WC predicts that neutral antisite Au on the Cu sublattice in AuCuSn (F4̄3m, no. 216) (24-atom cell) has a D(E) averaged from about 0.4 eV below to about 0.4 eV above E_F of 0.339 states/eV per atom.
vdW-DF2 predicts that the Ca₂Ir₂La₃ (110) surface (C2/m, no. 12) (3.7 Å film) has a D(E) averaged from about 0.2 eV below to about 0.2 eV above E_F of 0.963 states/eV per atom.
MACE-MPA-0 (machine-learned potential) gives BrCl₂CsPb (P4/mbm, no. 127) a lowest zone-centre optic mode frequency (negative when imaginary) of 17.09 cm^-1.
PBEsol gives Ti6RhCu (I4/mmm) a D(E) averaged from about 0.2 eV below to about 0.2 eV above E_F of 0.966 states/eV per atom, a polycrystalline shear modulus in the Voigt-Reuss-Hill approximation of 60.23 GPa, a Young's modulus (Voigt–Reuss–Hill average) of 158.3 GPa, a single-crystal elastic constant C11 of 215.3 GPa, a single-crystal elastic constant C12 of 97.35 GPa and a single-crystal elastic constant C13 of 121.4 GPa.
PET-OMat-S (machine-learned potential) gives AuPd₂Zr₂ (Cmcm, no. 63) an E_f of -0.70 eV atom⁻¹.
r2SCAN gives the NbPt₂ (110) surface (I4/mmm, no. 139) (7.2 Å film) an average nearest-neighbor distance of 2.691 angstrom, a slab thickness between the outermost nuclei of 4.679 angstrom and a min. internuclear distance of 2.681 angstrom.
HSE06 gives the B₂NP (100) surface (Pmn2₁, no. 31) (12.9 Å film) a calculated band gap of 1.86 eV.
MS-B86bl predicts that the AlPd₂Sc₄ (0001) surface (R3̄m, no. 166) (14.7 Å film) has an E_vac − E_F of 2.56 eV.